{"formula": "zinc-blende ZnSe", "sg": "F-43m", "case": "+3% biaxial strain in the (110) plane", "experiment": "unstrained ZnSe (cubic, F-43m): band gap 2.8 eV", "xc": "GW (G0W0@PBE)", "computed Eg [eV]": 1.96}
{"formula": "NaZnAs", "sg": "P4/nmm", "xc": "DFT (PBEsol)", "formation energy [eV/atom]": -0.39}